Relaxed structures from a DFT study of an O vacancy near the interface of HfO2 on Ga-terminated GaAs(001)

They can include metastable forms and reference structures, such as a clean host or a free molecule. Learned potentials proposed many of the starting structures, and made any amorphous part.

A periodic cell (As40Ga48H2Hf38O86, charge +1, net moment 1 μB), relaxed in HSE06:
214
Lattice="11.3358 0 0 0 11.3358 0 0.2078 -0.655 27.7449" pbc="T T T"
Ga 5.939 2.396 0.011
Ga 5.444 8.199 0.248
Ga 8.227 0.064 0.283
Ga 3.307 10.756 0.282
Ga 2.574 5.484 0.424
Ga 10.996 2.931 0.456
Ga 0.419 8.1 0.561
Ga 8.706 5.387 0.776
As 4.374 1.234 1.571
As 7.148 9.584 1.606
As 7.077 3.919 1.729
As 9.847 1.232 1.751
As 1.361 3.991 1.845
As 4.215 6.762 1.774
As 1.639 9.728 1.82
As 10.098 6.951 1.945
Ga 5.781 11.106 3.047
Ga 2.94 2.573 3.105
Ga 0.082 11.156 3.108
Ga 5.717 5.41 3.153
Ga 8.579 8.383 3.209
Ga 8.52 2.629 3.251
Ga 0.094 5.471 3.349
Ga 2.905 8.243 3.268
As 7.154 6.874 4.545
As 1.496 1.214 4.551
As 7.128 1.173 4.599
As 4.306 4.024 4.58
As 4.359 9.733 4.556
As 10.022 9.779 4.598
As 9.952 4.046 4.656
As 1.518 6.881 4.72
Ga 0.095 2.635 6.01
Ga 5.747 2.636 6.012
Ga 8.549 5.497 6.041
Ga 5.763 8.317 5.985
Ga 2.916 11.132 5.992
Ga 8.6 11.174 6.034
Ga 2.956 5.459 6.07
Ga 0.08 8.351 6.053
As 4.33 1.229 7.411
As 1.507 4.048 7.431
As 9.979 6.928 7.43
As 7.17 9.741 7.408
As 10.021 1.252 7.461
As 7.151 4.072 7.467
As 4.366 6.92 7.455
As 1.506 9.758 7.474
Ga 5.766 -0.161 8.832
Ga 2.961 2.671 8.838
Ga 0.086 5.498 8.804
Ga 8.572 8.354 8.845
Ga 0.093 -0.15 8.91
Ga 8.61 2.676 8.889
Ga 5.77 5.526 8.909
Ga 2.945 8.341 8.889
As 1.506 6.868 10.239
As 7.179 1.238 10.281
As 1.575 1.289 10.275
As 4.347 4.084 10.298
As 10.027 4.14 10.284
As 7.176 6.992 10.315
As 4.378 9.793 10.293
As 9.935 9.781 10.279
Ga 0.202 2.762 11.643
Ga 11.372 8.297 11.563
Ga 3.001 -0.09 11.72
Ga 5.791 2.67 11.702
Ga 2.914 5.487 11.725
Ga 8.618 5.589 11.696
Ga 8.499 -0.192 11.795
Ga 5.805 8.451 11.773
As 10.098 1.326 12.937
As 1.507 9.701 12.869
As 7.204 4.168 13.098
As 4.356 6.977 13.053
As 9.987 7.003 13.144
As 4.423 1.32 13.229
As 1.544 4.078 13.239
As 7.077 9.82 13.389
Ga 11.225 10.908 14.137
Ga 8.615 2.616 14.307
Ga 5.594 5.423 14.436
Ga 0.311 5.818 14.444
Ga 2.787 8.279 14.363
Ga 3.264 2.939 14.654
Ga 8.774 8.538 14.658
Ga 6.024 0.329 14.855
O 7.56 1.33 15.048
O 1.605 7.023 15.043
O 9.841 10.012 15.012
O 4.28 4.37 15.289
H 3.299 9.337 15.434
O 0.628 -0.095 15.814
O 9.092 2.997 16.086
O 5.992 6.015 16.141
O 3.135 1.986 16.185
O 11.208 5.434 16.223
O 8.279 7.759 16.297
O 10.916 8.178 16.528
O 5.558 9.029 16.647
O 5.884 0.806 16.695
O 3.439 7.219 16.971
Hf 10.505 10.271 17.013
Hf 1.735 0.93 17.14
Hf 7.869 1.536 17.149
Hf 1.363 6.995 17.11
O 0.821 2.771 17.209
Hf 4.239 5.255 17.203
O 8.796 -0.128 17.319
Hf 10.477 3.864 17.275
O 3.437 -0.197 17.445
Hf 6.51 7.541 17.357
Hf 3.788 9.191 17.576
O 2.235 5.182 17.671
O 1.71 8.953 17.801
Hf 9.725 7.421 17.895
Hf 4.637 1.484 18.169
O 9.325 5.406 18.188
O 11.403 0.326 18.288
O 4.106 3.536 18.302
O 9.27 2.387 18.625
O 5.326 6.204 18.619
O 6.654 2.154 18.759
O 7.91 7.969 18.836
O 10.315 9.222 18.798
Hf 2.002 3.609 18.903
O 0.173 6.957 18.888
O 2.484 1.615 19.062
O 11.335 4.022 19.178
O 4.856 8.645 19.244
Hf 0.89 9.016 19.694
O 4.886 0.373 19.751
Hf 10.538 1.238 19.922
O 2.531 7.319 20.042
Hf 9.761 4.968 20.115
O 2.635 10.118 20.15
O 7.802 4.586 20.423
Hf 4.507 6.829 20.428
Hf 7.738 2.499 20.472
O 8.782 0.731 20.72
O 2.286 4.514 20.708
O 0.185 10.818 20.733
Hf 7.977 8.299 20.785
Hf 4.759 10.036 20.778
O 0.723 1.954 21.141
O 9.77 3.062 21.11
O 9.336 6.778 21.062
O 6.455 7.047 21.1
Hf 2.225 0.466 21.194
O 5.062 4.878 21.209
O 6.714 9.886 21.313
Hf 1.507 6.462 21.538
O 11.201 5.262 21.615
O 0.495 8.264 21.569
O 9.19 9.602 21.709
O 3.459 2.072 21.93
O 4.381 8.324 21.958
Hf 6.829 5.274 22.101
O 3.969 -0.266 22.297
Hf 3.553 4.016 22.276
Hf 7.926 -0.236 22.448
O 3.26 6.161 22.421
Hf 11.34 3.328 22.496
O 7.248 3.312 22.554
Hf 11.03 10.001 22.66
O 1.528 -0.411 22.892
Hf 10.058 6.496 23.088
O 7.977 6.622 23.194
O 9.8 0.26 23.288
O 1.838 3.848 23.422
Hf 4.444 1.152 23.604
O 9.97 4.463 23.632
O 0.746 6.574 23.595
O 6.469 1.032 23.684
Hf 4.197 7.478 23.78
O 10.154 8.449 23.753
O 5.615 5.792 23.907
O 4.708 3.314 23.962
O 11.44 2.177 24.12
O 7.68 10.2 24.245
Hf 7.19 2.724 24.512
O 2.611 8.431 24.64
O 5.825 8.204 24.684
O 2.762 1.303 24.755
O 4.544 -0.572 24.869
O 11.479 10.326 24.86
Hf 2.347 10.46 24.873
O 7.594 4.625 25.149
O 3.369 5.989 25.119
Hf 7.29 6.733 25.125
Hf 10.39 0.763 25.189
O 8.968 2.304 25.281
Hf 1.667 2.929 25.302
O 9.511 6.488 25.259
Hf 1.471 6.571 25.451
Hf 4.876 4.653 25.599
Hf 6.279 9.977 25.575
Hf 9.719 4.449 25.653
O 0.501 4.707 25.699
Hf 9.887 8.788 25.662
O 5.913 2.784 26.219
O 7.925 8.403 26.197
O 0.432 1.743 26.508
O 11.469 7.898 26.531
O 9.572 10.646 26.536
O 3.206 3.847 26.57
O 5.891 6.171 26.639
O 2.32 10.564 26.771
O 6.964 0.152 27.07
H 8.466 5.499 27.187
O 4.943 9.1 27.247
O 10.055 3.6 27.541
O 1.872 6.298 27.518

A periodic cell (As40Ga48H2Hf38O86), relaxed in HSE06:
214
Lattice="11.3358 0 0 0 11.3358 0 0.2078 -0.655 27.7449" pbc="T T T"
Ga 8.302 0.363 0.238
Ga 5.514 8.312 0.237
Ga 3.371 10.861 0.227
Ga 5.919 2.687 0.433
Ga 11.049 3.054 0.373
Ga 2.509 5.543 0.472
Ga 0.403 8.159 0.583
Ga 8.684 5.577 0.767
As 7.191 9.776 1.536
As 4.353 1.288 1.665
As 9.937 1.371 1.754
As 4.212 6.882 1.755
As 1.673 9.823 1.772
As 1.337 4.061 1.905
As 7.155 4.152 1.945
As 10.122 7.038 2.011
Ga 5.804 11.176 3.076
Ga 0.127 11.25 3.089
Ga 2.922 2.661 3.161
Ga 5.699 5.602 3.231
Ga 8.588 8.527 3.174
Ga 8.589 2.719 3.293
Ga 2.914 8.341 3.252
Ga 0.1 5.552 3.4
As 1.499 1.286 4.591
As 7.157 1.258 4.606
As 4.311 4.127 4.601
As 7.169 7.038 4.578
As 4.366 9.809 4.572
As 10.046 9.883 4.588
As 9.976 4.132 4.719
As 1.542 6.977 4.73
Ga 2.926 -0.135 6.005
Ga 8.615 -0.085 6.038
Ga 0.106 2.704 6.049
Ga 5.761 2.719 6.006
Ga 8.542 5.596 6.046
Ga 0.083 8.432 6.044
Ga 5.762 8.421 6.023
Ga 2.958 5.543 6.09
As 4.346 1.302 7.405
As 1.519 4.12 7.449
As 9.989 7.005 7.431
As 7.183 9.829 7.429
As 10.023 1.316 7.481
As 7.156 4.149 7.47
As 4.371 6.996 7.472
As 1.508 9.823 7.479
Ga 5.766 -0.087 8.839
Ga 2.973 2.728 8.835
Ga 0.08 5.557 8.808
Ga 8.573 8.411 8.845
Ga 0.089 -0.097 8.915
Ga 8.608 2.74 8.894
Ga 5.767 5.587 8.91
Ga 2.93 8.395 8.897
As 1.498 6.911 10.247
As 1.58 1.338 10.26
As 7.172 1.305 10.287
As 4.339 4.147 10.29
As 10.031 4.189 10.29
As 7.19 7.028 10.31
As 4.375 9.844 10.281
As 9.938 9.821 10.28
Ga 0.218 2.806 11.638
Ga 11.354 8.323 11.574
Ga 2.979 -0.061 11.704
Ga 5.78 2.748 11.69
Ga 2.896 5.518 11.734
Ga 8.62 5.622 11.71
Ga 5.779 8.46 11.74
Ga 8.485 -0.162 11.774
As 10.097 1.354 12.887
As 1.513 9.703 12.859
As 4.346 6.996 13.039
As 7.184 4.227 13.117
As 4.387 1.389 13.168
As 9.975 7.026 13.171
As 1.525 4.124 13.263
As 7.063 9.805 13.338
Ga 11.172 10.889 14.059
Ga 8.612 2.641 14.249
Ga 2.804 8.299 14.384
Ga 5.589 5.502 14.486
Ga 0.288 5.857 14.511
Ga 6.015 0.336 14.671
Ga 3.28 3.007 14.653
Ga 8.7 8.51 14.698
O 7.611 1.258 14.896
O 9.828 9.954 14.941
O 1.67 6.981 15.085
O 4.307 4.409 15.314
H 3.391 9.28 15.429
O 0.563 -0.105 15.724
O 9.045 2.977 16.046
O 3.133 2.045 16.176
O 5.955 6.107 16.193
O 11.096 5.443 16.259
O 8.234 7.813 16.376
O 5.834 0.848 16.468
O 10.933 8.126 16.491
O 5.507 9.131 16.861
Hf 10.496 10.184 16.942
Hf 1.666 0.929 17.021
Hf 7.842 1.44 16.998
O 0.78 2.776 17.142
Hf 1.449 7.03 17.147
O 3.33 -0.205 17.16
O 8.771 -0.208 17.193
O 3.507 7.279 17.198
Hf 10.419 3.834 17.277
Hf 4.251 5.268 17.27
Hf 6.409 7.585 17.513
O 2.223 5.151 17.627
O 1.721 8.993 17.8
Hf 4.559 1.391 17.948
Hf 9.744 7.333 17.878
Hf 3.816 9.358 17.917
O 11.399 0.268 18.188
O 4.089 3.483 18.271
O 9.261 5.314 18.296
O 9.202 2.28 18.545
O 6.573 1.973 18.619
O 5.364 6.073 18.727
O 10.316 9.158 18.731
Hf 1.998 3.56 18.848
O 2.497 1.54 18.95
O 0.219 6.944 18.856
O 7.933 7.801 18.909
O 4.905 -0.188 19.158
O 11.276 3.902 19.175
O 5.054 8.464 19.393
Hf 0.89 8.952 19.667
Hf 10.596 1.11 19.841
O 2.542 7.315 20.072
O 2.726 10.065 20.053
Hf 7.718 2.171 20.244
Hf 9.641 4.733 20.186
O 8.831 0.461 20.455
Hf 4.527 6.767 20.548
O 2.284 4.574 20.595
O 0.23 10.726 20.675
O 7.724 4.125 20.839
Hf 4.907 10.02 20.822
Hf 7.928 8.046 20.851
O 0.786 1.858 21.047
O 9.75 2.772 21.034
O 9.272 6.545 21.113
Hf 2.276 0.401 21.164
O 5.026 4.754 21.311
O 6.794 9.686 21.333
O 6.457 6.784 21.358
O 11.155 5.095 21.547
Hf 1.457 6.381 21.508
O 0.463 8.167 21.525
O 9.27 9.389 21.602
O 3.448 2.16 21.761
O 4.393 8.353 21.965
O 4.108 -0.087 22.168
Hf 3.402 4.05 22.248
Hf 8.108 -0.385 22.27
Hf 11.269 3.135 22.434
Hf 6.674 4.948 22.425
O 3.233 6.215 22.446
Hf 11.073 9.828 22.632
O 1.603 10.727 22.779
Hf 10.028 6.306 23.101
O 9.913 0.156 23.169
O 1.629 3.894 23.229
O 7.969 6.253 23.334
Hf 4.625 1.431 23.467
O 6.32 2.96 23.54
O 9.902 4.237 23.532
O 0.673 6.432 23.541
O 10.079 8.319 23.741
Hf 4.131 7.651 23.854
O 0.298 1.996 24.029
O 5.582 5.594 24.068
O 7.592 10.365 24.089
O 3.879 3.393 24.227
O 4.315 9.767 24.443
O 2.905 1.095 24.547
O 6.011 7.994 24.569
O 2.276 8.287 24.554
Hf 2.374 10.361 24.741
O 11.486 10.209 24.799
O 5.791 0.708 24.941
Hf 10.539 0.705 25.142
Hf 1.886 2.929 25.097
O 3.342 6.129 25.232
O 9.115 2.141 25.3
Hf 7.1 2.323 25.311
O 9.603 6.265 25.285
Hf 7.378 6.521 25.278
Hf 6.133 9.86 25.297
Hf 1.391 6.552 25.43
O 7.741 4.371 25.488
Hf 9.823 4.226 25.558
O 0.591 4.567 25.588
Hf 9.891 8.782 25.643
Hf 4.737 4.695 25.708
O 7.973 8.352 26.099
O 0.493 1.791 26.459
O 9.564 10.664 26.473
O 5.731 3.067 26.647
O 11.408 7.893 26.564
O 3.079 3.88 26.672
O 5.85 6.233 26.702
O 2.461 10.603 26.653
O 7.313 0.93 27.223
O 5.079 9.263 27.186
H 8.227 5.902 27.478
O 1.769 6.3 27.53
O 10.018 3.725 27.57

A periodic cell (As80Ga96H4Hf76O173, charge +2), relaxed in HSE06:
429
Lattice="11.3358 11.3358 0 -11.3358 11.3358 0 0.2078 -0.655 27.7449" pbc="T T T"
Ga 5.565 8.329 0.18
Ga 3.355 10.846 0.227
Ga 8.283 11.694 0.236
Ga -5.925 8.194 0.32
Ga -8.042 10.789 0.281
Ga -3.059 11.39 0.293
Ga 2.661 5.548 0.369
Ga -0.238 14.236 0.361
Ga -0.346 3.081 0.454
Ga 0.45 8.112 0.546
Ga 5.895 13.987 0.451
Ga 2.481 16.802 0.498
Ga 0.398 19.46 0.597
Ga -2.591 16.68 0.729
Ga -2.685 5.578 0.806
As 7.204 9.765 1.527
As -6.946 12.596 1.547
As -4.176 9.59 1.618
As 4.292 6.872 1.698
As -1.45 12.602 1.719
As 4.342 12.59 1.681
As -4.259 15.264 1.681
As 1.417 4.084 1.812
As -9.706 9.766 1.824
As 1.685 9.78 1.757
As 9.907 12.692 1.776
As 4.16 18.11 1.824
As 1.314 15.309 1.911
As -1.282 18.301 1.929
As -1.175 7.006 1.992
As 7.148 15.442 1.959
Ga -5.546 11.132 3.032
Ga -11.235 11.224 3.109
Ga 0.108 11.187 3.077
Ga 5.81 11.15 3.084
Ga -8.377 13.959 3.071
Ga -5.593 16.809 3.099
Ga 2.954 8.304 3.221
Ga -2.729 8.425 3.224
Ga 8.568 8.469 3.156
Ga 2.917 13.949 3.187
Ga -2.802 13.991 3.212
Ga -2.753 2.698 3.329
Ga 5.692 16.863 3.271
Ga 2.883 19.62 3.29
Ga 0.158 5.522 3.357
Ga 0.047 16.836 3.362
As -9.812 12.611 4.546
As -7.006 15.419 4.54
As -4.177 18.278 4.513
As -4.165 6.965 4.604
As -6.977 9.775 4.554
As -1.29 9.833 4.594
As 4.377 9.772 4.565
As -4.196 12.545 4.573
As 1.479 12.565 4.583
As 7.152 12.564 4.623
As 4.293 15.408 4.633
As -1.312 21.166 4.577
As -1.319 4.118 4.696
As 1.573 6.951 4.705
As -1.413 15.407 4.665
As 1.487 18.248 4.723
Ga 0.133 2.681 6.029
Ga 5.767 8.349 5.991
Ga -5.573 8.39 6.013
Ga 0.1 8.395 6.037
Ga -8.41 11.18 5.986
Ga -2.727 11.22 6.022
Ga 2.922 11.162 6.005
Ga 8.61 11.208 6.043
Ga -5.577 14.019 5.98
Ga 0.077 14 6.02
Ga 5.753 14.014 6.033
Ga -2.802 16.885 6.03
Ga 0.062 19.729 6.048
Ga 2.985 5.506 6.054
Ga -2.767 5.551 6.057
Ga 2.927 16.839 6.092
As 1.537 4.104 7.435
As -1.338 6.985 7.433
As -4.156 9.803 7.417
As 7.172 9.775 7.415
As -6.99 12.616 7.397
As 4.33 12.6 7.421
As 1.488 15.414 7.442
As -1.367 18.3 7.431
As -1.302 1.295 7.458
As -4.174 4.119 7.469
As -6.977 6.967 7.451
As 4.374 6.955 7.466
As -9.829 9.798 7.458
As 1.507 9.791 7.483
As -1.327 12.622 7.472
As -4.192 15.45 7.461
Ga 2.981 2.715 8.833
Ga 0.093 5.541 8.804
Ga -2.76 8.4 8.844
Ga -5.564 11.227 8.834
Ga 5.761 11.207 8.839
Ga 2.951 14.038 8.842
Ga 0.071 16.863 8.812
Ga 0.1 -0.113 8.897
Ga -2.721 2.715 8.884
Ga -5.57 5.57 8.897
Ga 5.765 5.553 8.916
Ga -8.397 8.38 8.882
Ga 2.934 8.368 8.894
Ga 8.566 8.382 8.852
Ga 0.08 11.214 8.914
Ga -2.735 14.049 8.891
As 1.51 18.232 10.231
As 1.584 1.326 10.255
As 4.341 4.122 10.315
As -1.312 4.184 10.278
As 1.493 6.907 10.257
As -4.166 7.033 10.301
As 7.171 7.012 10.321
As -6.956 9.829 10.281
As -1.411 9.816 10.296
As 4.364 9.821 10.295
As 9.945 9.815 10.263
As -4.16 12.614 10.295
As 7.175 12.618 10.275
As 1.558 12.651 10.275
As -1.316 15.498 10.296
As 4.344 15.461 10.283
Ga 0.042 19.663 11.544
Ga 0.207 2.798 11.617
Ga 0.009 8.322 11.59
Ga 2.893 5.519 11.735
Ga -2.736 5.629 11.689
Ga -8.334 11.279 11.699
Ga 2.97 11.264 11.716
Ga -5.55 14.041 11.712
Ga 0.193 14.114 11.659
Ga 5.779 14.052 11.694
Ga -2.725 16.943 11.704
Ga 2.918 16.85 11.721
Ga -5.542 8.476 11.768
Ga 5.78 8.462 11.761
Ga -2.854 11.17 11.813
Ga 8.504 11.177 11.761
As -9.809 9.721 12.847
As -1.229 1.353 12.895
As 1.483 9.726 12.892
As -1.249 12.676 12.96
As -4.15 4.221 13.099
As -6.985 7.003 13.055
As 4.333 7.003 13.062
As -4.141 15.529 13.118
As -1.336 18.362 13.123
As 1.506 4.116 13.243
As -1.399 7.032 13.176
As -6.933 12.687 13.223
As 4.391 12.692 13.196
As 1.56 15.431 13.241
As 7.086 9.833 13.335
As -4.287 9.836 13.405
Ga 11.232 10.933 14.084
Ga -2.701 2.666 14.248
Ga -0.166 10.896 14.165
Ga -2.748 13.956 14.32
Ga 5.564 5.438 14.438
Ga -8.531 8.331 14.372
Ga 2.747 8.278 14.378
Ga 0.34 17.193 14.414
Ga 0.243 5.83 14.479
Ga 5.588 16.811 14.473
Ga 3.234 2.979 14.629
Ga 8.773 8.555 14.615
Ga -2.627 8.535 14.73
Ga 6.028 11.671 14.727
Ga 3.271 14.295 14.681
Ga -5.355 11.68 14.856
O 7.562 12.693 14.933
O -1.553 10.012 15.049
O 9.856 10.022 14.953
O 1.653 18.366 15.046
O 1.549 7.031 15.055
O -3.799 12.659 15.051
O 4.237 4.404 15.29
O 4.308 15.712 15.323
H 3.264 9.333 15.439
H -8.019 9.332 15.476
O 0.557 11.216 15.849
O -10.704 11.267 15.761
O -2.244 3.008 16.048
O 5.972 6.005 16.146
O -2.273 14.32 16.112
O -5.384 6.097 16.184
O 8.267 7.775 16.249
O 3.117 13.326 16.208
O -8.233 13.356 16.154
O -0.138 16.796 16.184
O -0.211 5.451 16.271
O -3.115 7.814 16.406
O -0.406 19.525 16.47
O -0.487 8.16 16.568
O 5.527 9.018 16.638
O 5.864 12.13 16.551
O -5.495 12.171 16.693
O -5.836 9.103 16.775
Hf 10.514 10.28 16.95
O 3.393 7.227 16.973
Hf -0.897 10.249 17.049
Hf 7.849 12.858 17.01
Hf 1.32 7.01 17.125
Hf -9.607 12.287 17.091
Hf 1.66 12.265 17.147
Hf -3.518 12.866 17.146
O 0.798 14.12 17.147
Hf 1.381 18.351 17.097
O 3.451 18.597 17.09
O 0.786 2.79 17.231
Hf 4.199 5.272 17.217
O 8.796 11.217 17.212
Hf -0.859 15.242 17.219
Hf 4.241 16.612 17.237
Hf -0.912 3.863 17.318
Hf 6.492 7.536 17.335
O 3.362 11.129 17.352
O -7.917 11.16 17.436
O -2.605 11.199 17.369
Hf -4.896 7.594 17.466
Hf 3.764 9.199 17.573
O 2.221 16.513 17.604
O 2.188 5.191 17.701
O 1.674 8.967 17.812
Hf -7.582 9.226 17.756
Hf -1.615 18.768 17.819
O 1.672 20.328 17.768
Hf -1.639 7.388 17.981
Hf 4.579 12.806 17.998
O -2.012 16.765 18.132
O 0.062 0.339 18.226
Hf -6.735 12.823 18.189
O 4.061 3.542 18.306
O -2.079 5.354 18.336
O -0.021 11.703 18.317
O 4.084 14.868 18.277
O -2.133 2.412 18.605
O 5.291 6.236 18.609
O 6.599 13.475 18.577
O -6.002 6.145 18.704
O -4.755 13.549 18.734
O -2.177 13.697 18.689
O -1.031 20.57 18.735
O 7.918 7.947 18.781
O -1.054 9.205 18.828
Hf 1.97 3.611 18.922
O 0.167 6.965 18.898
Hf 1.99 14.947 18.851
O 0.168 18.31 18.866
O -3.463 7.89 18.959
O -8.848 12.945 19.043
O 2.449 12.946 19.02
O -0.01 15.394 19.104
O -0.065 3.938 19.24
O 4.811 8.665 19.245
O -6.353 8.58 19.321
O 4.94 11.628 19.512
Hf 0.887 8.996 19.712
Hf 0.864 20.381 19.651
O -6.433 11.692 19.775
Hf -0.728 1.252 19.877
Hf -0.911 12.474 19.994
O 2.575 18.692 20.038
O 2.489 7.345 20.064
O -8.632 10.097 20.052
Hf -1.529 16.37 20.066
Hf -1.696 4.773 20.233
O 2.614 10.172 20.151
Hf 7.636 13.539 20.287
O -3.51 16.008 20.336
Hf 4.475 6.894 20.444
Hf -3.602 13.987 20.352
Hf -6.796 6.771 20.525
O 8.837 11.917 20.464
O 2.257 15.971 20.599
O 2.276 4.523 20.724
Hf 8.004 8.272 20.722
Hf 4.81 10.113 20.745
O -11.093 10.834 20.68
O 0.065 10.76 20.742
Hf -6.545 9.996 20.826
O -3.609 4.172 20.866
Hf -3.45 8.135 20.906
O -2.797 12.168 20.866
O -1.595 14.433 21.019
O -1.944 18.142 21.031
O 0.829 1.952 21.097
O -2.097 6.617 21.142
O 6.463 7.06 21.068
Hf -9.032 11.81 21.138
O 0.645 13.252 21.088
O -1.526 2.858 21.157
O 5.054 4.919 21.16
O 6.766 9.839 21.2
Hf 2.233 11.845 21.186
O 5.035 16.114 21.333
O -4.895 6.842 21.362
O -4.627 9.811 21.406
Hf 1.495 17.851 21.505
O 0.501 19.632 21.528
O -0.171 5.185 21.584
Hf 1.483 6.419 21.556
O 0.464 8.215 21.575
O 9.267 9.56 21.628
O -0.128 16.602 21.6
O 3.429 13.552 21.725
O -2.181 9.474 21.759
O 6.717 12.619 21.836
O 4.386 8.404 21.918
O -7.8 13.432 21.895
O -6.925 8.324 21.993
Hf -4.53 16.656 22.091
O 4.085 11.293 22.198
Hf 3.363 15.431 22.229
Hf 3.595 4.057 22.273
O -7.361 11.066 22.311
Hf 8.037 11.063 22.281
O 3.265 6.237 22.428
O -4.106 14.655 22.4
O 3.248 17.551 22.417
Hf 0.078 3.268 22.47
Hf -4.649 4.979 22.454
Hf -0.115 14.626 22.477
Hf -3.356 10.96 22.555
Hf -0.249 21.327 22.639
Hf -0.295 9.891 22.669
O 1.553 10.82 22.792
O -9.783 10.957 22.842
Hf -1.318 6.371 23.131
Hf -1.253 17.833 23.071
O -3.313 17.956 23.144
O 9.871 11.579 23.225
O -1.496 11.539 23.255
Hf 4.704 12.84 23.347
O 1.621 15.281 23.282
O 1.906 3.85 23.421
O -3.397 6.317 23.378
O -4.787 12.384 23.4
O -1.379 4.32 23.578
O 0.689 6.425 23.576
Hf -6.832 12.514 23.573
O 6.363 14.466 23.595
O -1.424 15.765 23.582
O 0.756 17.983 23.584
O -1.204 19.811 23.744
O 5.628 5.827 23.832
Hf -7.118 7.485 23.836
Hf 4.182 7.708 23.797
O -1.221 8.342 23.775
O -6.541 14.665 23.913
O 0.21 13.404 24.034
O 0.215 2.146 24.101
O -5.787 5.692 24.086
O 7.549 10.428 24.077
O 3.907 14.75 24.18
O 4.311 9.861 24.438
O -3.605 10.217 24.376
Hf -4.11 14.049 24.413
O 6.018 8.167 24.545
O 2.329 8.314 24.548
O 2.919 12.49 24.494
O -8.621 8.552 24.563
O -5.441 8.129 24.723
Hf 2.376 10.425 24.723
O -8.493 12.656 24.73
O 0.138 10.276 24.807
Hf -8.928 10.506 24.825
O 0.212 21.641 24.84
O -6.659 10.816 24.87
O 5.797 12.15 24.878
Hf -0.841 0.761 25.149
O 3.465 6.095 25.14
Hf 7.383 6.755 25.087
Hf 1.89 14.181 25.069
O -3.778 15.935 25.058
Hf -0.866 12.07 25.174
O -2.325 13.615 25.184
O 3.279 17.424 25.194
O -1.755 17.772 25.22
Hf 1.745 2.961 25.316
O -1.781 6.334 25.325
Hf -4.001 6.56 25.338
Hf 6.091 10.025 25.323
Hf 7.091 13.739 25.348
O -2.251 2.207 25.357
Hf 1.501 6.594 25.411
O -3.616 4.439 25.533
Hf 4.961 4.745 25.518
Hf 1.353 17.8 25.49
Hf -1.535 4.3 25.593
Hf -1.586 15.731 25.622
O 0.477 15.984 25.62
O 0.578 4.644 25.693
Hf -1.445 8.764 25.676
Hf -5.066 9.887 25.655
Hf 4.698 16.001 25.705
Hf -1.387 20.17 25.662
O 8.015 8.444 26.098
O -5.352 14.012 26.102
O -3.358 8.313 26.245
O 0.549 13.053 26.42
O 0.444 1.83 26.525
O 3.311 3.894 26.527
O 0.131 7.883 26.53
O 9.575 10.71 26.479
O 5.983 6.245 26.603
O -1.699 10.63 26.55
O 2.495 10.659 26.632
O 3.021 15.199 26.632
O 0.138 19.235 26.553
O -5.547 6.186 26.715
O -8.976 10.604 26.73
O 5.701 14.418 26.683
O -4.338 11.437 27.091
H -2.821 16.748 27.101
O 5.076 9.27 27.169
O 7.239 12.2 27.189
O -6.398 9.101 27.281
H -3.168 5.908 27.539
O 1.897 6.324 27.482
O -1.238 14.886 27.504
O -1.353 3.739 27.59
O 1.778 17.594 27.572
Ga -5.162 13.047 27.687
